Computed values

DFT-PBEsol predicts that Zn_W at the 71° mixed 1/2⟨111⟩ dislocation in W [Im-3m] (b = 1/2⟨111⟩, line direction ⟨111⟩, slip plane (110), defect spacing of 8.2 Å along the line) has a d<sub>NN</sub>(Zn) at the dislocation core of 2.48 Å, a net charge of Zn at the dislocation core from Löwdin population analysis of 1.11 e, a distance of the lowest-energy site from the dislocation core centre of 1.3 Å and a ΔV/V (Voronoi) of its most favorable site in the clean core of -3.1 %.